Calculated properties

At the r2SCAN-D4/SMD//B3LYP-D4 level, the aqueous cleavage of the Y-O bond of Y(OH)F(H2O)-OY(OH)2(H2O) (a cluster model of Y2O3) by HF2⁻ (3 further explicit waters, etchant at 1 mol/L, a path on which the metal first binds the new group) (remark: this method missed its lab check; rough, as its top isn't a saddle; the metal has fewer neighbors than in many solids, so may react far more easily than its film; the metal may hold too few waters; ωB97M-V's barriers on metals are below measured ones; forms with a further bridge, which can be much lower, were left out) shows an activation free energy at 25 °C (largest rise from the reactants or any earlier minimum) of 36.1 kJ mol⁻¹ and a log10 k (Eyring, per bond, k in s⁻¹, 25 °C, 1 M etchant) of 6.5.
At the PBE0-D3(BJ)/SMD//B3LYP-D4 level, the breaking of the Si-N bond by F⁻(aq) in silicon nitride modeled as the cluster SiF3-NHSiH3 (1 further explicit water, etchant at 1 mol/L, associative path) (remark: this method missed its lab check; another path, with a much lower barrier, may be taken instead; with so few waters the separated reactants lie too high, so the etchant seems too reactive; ωB97M-V's Si-N barriers are far below those from measured etch rates) shows an activation free energy at 25 °C (largest rise from the reactants or any earlier minimum) of 66.6 kJ mol⁻¹ and a log10 k (Eyring, per bond, k in s⁻¹, 25 °C, 1 M etchant) of 1.1.
At the r2SCAN-D4/SMD//B3LYP-D4 level, F⁻-induced Si-O bond rupture with NH4⁺ present in the Si(OSiH3)2F-OSiH3 cluster model of SiO2 in aqueous media (3 further explicit waters, etchant at 1 mol/L, its parts already together, an alternative to the lowest path found, associative path) (remark: this method missed its lab check) shows an activation free energy at 25 °C (largest rise from the reactants or any earlier minimum) of 67.1 kJ mol⁻¹.
According to r2SCAN-D4/SMD//B3LYP-D4, Si-O bond breaking by H3PO4(aq) plus H3O⁺(aq) in SiO2 modeled as a Si(OH)3-OSi(OH)3 cluster (3 further explicit waters, etchant at 1 mol/L, its parts already together, associative path) (remark: this method missed its lab check) has an activation free energy at 25 °C (largest rise from the reactants or any earlier minimum) of 50.8 kJ mol⁻¹ and a log10 of the Eyring rate constant per bond (s⁻¹) at 25 °C and 1 M preassociated etchant of 3.9.
At the PBE0-D3(BJ)/SMD//B3LYP-D4 level, neutral Si–N hydrolysis of Si(NH2)2F-NHSiH3 (Si3N4 cluster model) in water (3 further explicit waters, in pure water, an alternative to the lowest path found, associative path) (remark: this method missed its lab check; the vibrations don't confirm a saddle; ωB97M-V's Si-N barriers are far below those from measured etch rates) shows an activation free energy at 25 °C (largest rise from the reactants or any earlier minimum) of 51.1 kJ mol⁻¹.
According to ωB97M-V/C-PCM//B3LYP-D4, the aqueous Si(OSiH3)(GeH3)2-GeH3 + HO2⁻ reaction (oxidation at the Si–Ge bond, cluster model of SiGe under native oxide) (3 further explicit waters, etchant at 1 mol/L, multistep oxidation) (remark: this method missed its lab check; rough, as its top isn't a saddle; ωB97M-V's barriers for Ge and SiGe are far above those from measured etch rates) has an activation free energy at 25 °C (largest rise from the reactants or any earlier minimum) of 36.3 kJ mol⁻¹ and a log10 k (Eyring, per bond, k in s⁻¹, 25 °C, 1 M etchant) of 6.4.
At the r2SCAN-D4/SMD//B3LYP-D4 level, the aqueous cleavage of the Ti-N bond of Ti(OOH)(OH)2-NHTi(OH)3 (a cluster model of titanium nitride in peroxide) by water (3 further explicit waters, in pure water, hydrolysis) (remark: this method missed its lab check; the metal has fewer neighbors than in many solids, so may react far more easily than its film; the metal may hold too few waters; ωB97M-V's barriers on metals are below measured ones; forms with a further bridge, which can be much lower, were left out) shows an activation free energy at 25 °C (largest rise from the reactants or any earlier minimum) of 19.0 kJ mol⁻¹ and a log10 of the per-bond transition state theory rate in s⁻¹ at 25 °C in pure H2O of 9.5.
According to LC-ωPBE-D3(BJ)/SMD//B3LYP-D4, Si–H bond oxidation by peracetic acid (PAA) in water for the Si(SiH3)(SnH3)(OH)-H cluster model of SiGeSn (3 further explicit waters, etchant at 1 mol/L, an alternative to the lowest path found, one-step oxidation) (remark: this method missed its lab check) has an activation free energy at 25 °C (largest rise from the reactants or any earlier minimum) of 149.1 kJ mol⁻¹.
According to ωB97M-V/C-PCM//B3LYP-D4, the Si–H oxidation reaction between Si(OH)3-H and H2O2 in water (3 further explicit waters, etchant at 1 mol/L, multistep oxidation) (remark: this method missed its lab check) has an activation free energy at 25 °C (largest rise from the reactants or any earlier minimum) of 129.9 kJ mol⁻¹ and a log10 k (Eyring, per bond, k in s⁻¹, 25 °C, 1 M etchant) of -10.0.
At the DLPNO-CCSD(T)/CBS//B3LYP-D4 plus ωB97M-V/SMD solvation level, OH⁻-induced splitting of Ga(OH)2(H2O)-PH2 (GaP model cluster) at its Ga–P bond under aqueous conditions (2 further explicit waters, etchant at 1 mol/L, hydrolysis) (remark: this method missed its lab check; the metal has fewer neighbors than in many solids, so may react far more easily than its film; the metal may hold too few waters; ωB97M-V's barriers on metals are below measured ones) shows an activation free energy at 25 °C (largest rise from the reactants or any earlier minimum) of 100.5 kJ mol⁻¹ and a log10 k (Eyring, per bond, k in s⁻¹, 25 °C, 1 M etchant) of -4.8.
According to LC-ωPBE-D3(BJ)/SMD//B3LYP-D4, the oxidation of the Si-Ge bond in the SiGe cluster model SiH2(GeH3)-GeH3 by aqueous peracetic acid (3 further explicit waters, etchant at 1 mol/L, one-step oxidation) (remark: this method missed its lab check; ωB97M-V's barriers for Ge and SiGe are far above those from measured etch rates) has an activation free energy at 25 °C (largest rise from the reactants or any earlier minimum) of 136.7 kJ mol⁻¹ and a log10 k (Eyring, per bond, k in s⁻¹, 25 °C, 1 M etchant) of -11.2.
According to PBE0-D3(BJ)/SMD//B3LYP-D4, the aqueous cleavage of the Si-O bond of Si(CH2NH2)(OH)2-OSiH3 (a cluster model of a low-k film or a silane's monolayer) by water (helped by H3PO4) (3 further explicit waters, etchant at 1 mol/L, an alternative to the lowest path found, associative path) (remark: this method missed its lab check) has an activation free energy at 25 °C (largest rise from the reactants or any earlier minimum) of 64.3 kJ mol⁻¹.
At the PBE0-D3(BJ)/SMD//B3LYP-D4 level, the aqueous cleavage of the Si-O bond of Si(OH)3-OGe(OH)3 (a cluster model of SiGe's oxide) by water (helped by H3PO4) (3 further explicit waters, etchant at 1 mol/L, an alternative to the lowest path found, associative path) (remark: this method missed its lab check) shows an activation free energy at 25 °C (largest rise from the reactants or any earlier minimum) of 75.4 kJ mol⁻¹.
At the r2SCAN-D4/SMD//B3LYP-D4 level, the aqueous cleavage of the B-N bond of B(OH)2-NHB(NH2)2 (a cluster model of boron nitride) by water (helped by H3PO4) (3 further explicit waters, etchant at 1 mol/L, associative path) (remark: this method missed its lab check) shows an activation free energy at 25 °C (largest rise from the reactants or any earlier minimum) of 45.8 kJ mol⁻¹ and a log10 k (Eyring, per bond, k in s⁻¹, 25 °C, 1 M etchant) of 4.8.
According to r2SCAN-D4/SMD//B3LYP-D4, the aqueous cleavage of the Si-Sn bond of SiH3-SnH3 (a cluster model of SiGeSn) by HF (3 further explicit waters, etchant at 1 mol/L, associative path) (remark: this method missed its lab check; rough, as its top isn't a saddle) has an activation free energy at 25 °C (largest rise from the reactants or any earlier minimum) of 76.3 kJ mol⁻¹ and a log10 k (Eyring, per bond, k in s⁻¹, 25 °C, 1 M etchant) of -0.6.
At the ωB97M-V/C-PCM//B3LYP-D4 level, the NH3-aided aqueous reaction of water with the SiO2 model cluster SiF3-OSi(OH)3 that breaks the Si–O bond (3 further explicit waters, etchant at 1 mol/L, associative path) (remark: this method missed its lab check) shows an activation free energy at 25 °C (largest rise from the reactants or any earlier minimum) of 71.8 kJ mol⁻¹ and a log10 k (Eyring, per bond, k in s⁻¹, 25 °C, 1 M etchant) of 0.2.
According to PBE0-D3(BJ)/SMD//B3LYP-D4, aqueous-phase Si–O bond scission in the SiO2 cluster model Si(OH)3-OSi(OH)3 by CH3COOH (3 further explicit waters, etchant at 1 mol/L, associative path) (remark: this method missed its lab check) has an activation free energy at 25 °C (largest rise from the reactants or any earlier minimum) of 73.2 kJ mol⁻¹ and a log10 k (Eyring, per bond, k in s⁻¹, 25 °C, 1 M etchant) of 0.0.
At the r2SCAN-D4/SMD//B3LYP-D4 level, the aqueous Ga(OH)2(H2O)-OGa(OH)2(H2O) + HBr reaction (Ga–O cleavage, Ga2O3 cluster model) (3 further explicit waters, etchant at 1 mol/L, its parts already together, a path on which the metal first binds the new group) (remark: this method missed its lab check; the metal has fewer neighbors than in many solids, so may react far more easily than its film; the metal may hold too few waters; ωB97M-V's barriers on metals are below measured ones; forms with a further bridge, which can be much lower, were left out) shows an activation free energy at 25 °C (largest rise from the reactants or any earlier minimum) of 35.2 kJ mol⁻¹ and a log10 of the Eyring rate constant per bond (s⁻¹) at 25 °C and 1 M preassociated etchant of 6.6.
According to ωB97M-V/C-PCM//B3LYP-D4, the aqueous-phase scission of the Si-C linkage by F⁻ in the SiF3-CH3 cluster representing a low-κ organosilicate dielectric (2 further explicit waters, etchant at 1 mol/L, associative path) (remark: this method missed its lab check) has an activation free energy at 25 °C (largest rise from the reactants or any earlier minimum) of 128.1 kJ mol⁻¹ and a log10 k (Eyring, per bond, k in s⁻¹, 25 °C, 1 M etchant) of -9.6.
At the PBE0-D3(BJ)/SMD//B3LYP-D4 level, the aqueous cleavage of the Si-B bond of Si(OH)3-BH3⁻ (a cluster model of boron-doped silicon) by HF2⁻ (3 further explicit waters, etchant at 1 mol/L, direct path with no adduct) (remark: this method missed its lab check; continuum solvation is poor at so high a charge) shows an activation free energy at 25 °C (largest rise from the reactants or any earlier minimum) of 96.6 kJ mol⁻¹ and a log10 k (Eyring, per bond, k in s⁻¹, 25 °C, 1 M etchant) of -4.1.
At the LC-ωPBE-D3(BJ)/SMD//B3LYP-D4 level, Ti-O bond scission in Ti(OH)3-OSi(OH)3 (Ti silicate cluster model) by H2O2 in water without O-O bond cleavage (3 further explicit waters, etchant at 1 mol/L, a path on which the metal first binds the new group) (remark: this method missed its lab check; a lower path may exist; the metal has fewer neighbors than in many solids, so may react far more easily than its film; the metal may hold too few waters; ωB97M-V's barriers on metals are below measured ones; forms with a further bridge, which can be much lower, were left out) shows an activation free energy at 25 °C (largest rise from the reactants or any earlier minimum) of 49.1 kJ mol⁻¹ and a log10 k (Eyring, per bond, k in s⁻¹, 25 °C, 1 M etchant) of 4.2.
At the r2SCAN-D4/SMD//B3LYP-D4 level, the aqueous cleavage of the Si-N bond of Si(NH2)2F-NH2 (a cluster model of silicon nitride) by water (3 further explicit waters, in pure water, associative path) (remark: this method missed its lab check; ωB97M-V's Si-N barriers are far below those from measured etch rates) shows an activation free energy at 25 °C (largest rise from the reactants or any earlier minimum) of 41.9 kJ mol⁻¹ and a log10 of the per-bond transition state theory rate in s⁻¹ at 25 °C in pure H2O of 5.5.
According to PBE0-D3(BJ)/SMD//B3LYP-D4, aq. H2O2 oxidation of Ga(OH)2(H2O)-AsH2 (Ga-As bond, GaAs cluster model) (3 further explicit waters, etchant at 1 mol/L, multistep oxidation) (remark: this method missed its lab check; B3LYP-D4 and ωB97M-V disagree, so the saddle may be misplaced; the metal has fewer neighbors than in many solids, so may react far more easily than its film; the metal may hold too few waters; ωB97M-V's barriers on metals are below measured ones) has an activation free energy at 25 °C (largest rise from the reactants or any earlier minimum) of 96.3 kJ mol⁻¹ and a log10 k (Eyring, per bond, k in s⁻¹, 25 °C, 1 M etchant) of -4.1.
According to PBE0-D3(BJ)/SMD//B3LYP-D4, the aqueous cleavage of the Si-O bond of Si(OH)2-O in the ring Si(OH)2O(Si(OH)2O) (a cluster model of strained SiO2) by OH⁻ (3 further explicit waters, etchant at 1 mol/L, an alternative to the lowest path found, associative path) (remark: this method missed its lab check) has an activation free energy at 25 °C (largest rise from the reactants or any earlier minimum) of 41.2 kJ mol⁻¹.